Calculated properties

Formula, Symmetry, Method, Remark, Magnetic moment [μB/atom]
Zr5In4Al, No. 123, r2SCAN+rVV10, -, 0.00
Y2Ge, No. 62, r2SCAN meta-GGA, -, 0.62
CaRuSn2, Cmcm, r2SCAN meta-GGA, -, 0.00
Dy5GeSe4, I4/m, r2SCAN+rVV10, 4f moments left out, 0.00
MgZn15Ge16P32, No. 82, r2SCAN meta-GGA, -, 0.00
BaPt3Ga5, Cmcm, r2SCAN meta-GGA, -, 0.00
Cu2ZnSnSe2S2, No. 42, r2SCAN+rVV10, -, 0.00
MoGe, No. 198, r2SCAN+rVV10, -, 0.00